{"compound": "CaZnGe (10-10)", "space_group": "P-62m", "system": "film 6.0 angstroms in thickness", "method": "HSE06 hybrid DFT", "vacuum work function [eV]": 3.1}
{"compound": "AlBAs2 (11-20)", "space_group": "R3m", "system": "film 5.5 angstroms in thickness", "method": "r²SCAN+D3(BJ)", "remark": "doubtful", "vacuum work function [eV]": 5.2}
{"compound": "Ti4FeZn", "space_group": "P4/mmm", "system": "(110) surface, 8.3 Å film", "method": "DFT (PBEsol)", "vacuum work function [eV]": 4.2}
{"compound": "NbPt2Pd6 (001)", "space_group": "C2/m", "system": "film 11.8 angstroms in thickness", "method": "r²SCAN+SOC", "vacuum work function [eV]": 5.0}
{"compound": "V2NiCu (110)", "space_group": "P4/mmm", "system": "film 8.8 angstroms in thickness", "method": "vdW-DF3-opt1", "vacuum work function [eV]": 4.4}
{"compound": "ErTiGe", "system": "film with its surfaces parallel to the (001) planes, approx. thickness 8 Å, Gd instead of the outermost Er", "method": "r2SCAN meta-GGA", "vacuum work function [eV]": 2.5}
{"compound": "Ru4Rh3", "space_group": "P63/m", "system": "(0001) surface, 10.7 Å film", "method": "HSE06 hybrid DFT", "vacuum work function [eV]": 5.1}
{"compound": "Nb5Ir4Pd (110)", "space_group": "P4/mmm", "system": "film 6.0 angstroms in thickness", "method": "DFT-LDA", "vacuum work function [eV]": 4.2}
{"compound": "Nb6WPt", "space_group": "I4/mmm", "system": "(100) surface, 11.4 Å film", "method": "r²SCAN+SOC", "vacuum work function [eV]": 4.4}
{"compound": "ZrTi2VN4", "space_group": "R-3m", "system": "(11-20) surface, 4.5 Å film", "method": "r2SCAN meta-GGA", "vacuum work function [eV]": 3.2}
{"compound": "Ti2VSi3 (010)", "space_group": "Amm2", "system": "film 9.3 angstroms in thickness", "method": "BLYP", "vacuum work function [eV]": 4.0}
{"compound": "CuAlGe", "space_group": "F-43m", "system": "(110) surface, 10.1 Å film", "method": "HSE06 hybrid DFT", "vacuum work function [eV]": 4.6}
{"compound": "TiCrIrZn (110)", "space_group": "F-43m", "system": "film 6.4 angstroms in thickness", "method": "r2SCAN meta-GGA", "remark": "doubtful", "vacuum work function [eV]": 4.5}
{"compound": "Pu2TaRh9 (0001)", "space_group": "P-3m1", "system": "film 6.8 angstroms in thickness", "method": "r2SCAN meta-GGA", "vacuum work function [eV]": 3.9}
{"compound": "Fe3Co2Pd", "space_group": "P4/mmm", "system": "(110) surface, 5.8 Å film", "method": "r2SCAN meta-GGA", "vacuum work function [eV]": 4.8}
{"compound": "ZrMnGe2", "space_group": "P4/nmm", "system": "(101) surface, 10.4 Å film", "method": "r2SCAN meta-GGA", "vacuum work function [eV]": 4.7}